Computed values

[LAK + Boltzmann transport with a constant mean free path] calcium nickel nitride [P42/mmc], r2SCAN-relaxed structure (remark: the same calculation in r2SCAN missed its lab check; so anisotropic that a polycrystal's value can lie far from the mean; numerically unsure, as it hardly conducts in one direction): apparent carrier density from the size of the mean Hall coefficient at 295 K = 3.11 ×10²² cm⁻³
[r2SCAN + Boltzmann transport with a constant mean free path] Y3Ru [Pnma], r2SCAN cell and atomic positions, with b > a > c (remark: this method missed its lab check; the bands' parts of the mean Hall coefficient nearly cancel, so unequal scattering could change even its sign): apparent carrier density from the size of the mean Hall coefficient at 295 K = 2.64 ×10²² cm⁻³, Hall mobility at 295 K per nm of mean free path = 0.661 cm²/(V s)
[LAK + Boltzmann transport with a constant mean free path] MoAl12 [Im-3], r2SCAN-relaxed structure (remark: the same calculation in r2SCAN missed its lab check): apparent carrier density from the size of the mean Hall coefficient at 295 K = 1.26 ×10²² cm⁻³, Hall mobility at 295 K per nm of mean free path = 2.25 cm²/(V s)
[r2SCAN + spin-orbit coupling + Boltzmann transport with a constant mean free path] AlB2-type niobium diboride [P6/mmm], r2SCAN-relaxed structure (remark: the same calculation in r2SCAN missed its lab check): apparent carrier density from the size of the mean Hall coefficient at 295 K = 5.12 ×10²² cm⁻³, Hall mobility at 295 K per nm of mean free path = 2.01 cm²/(V s)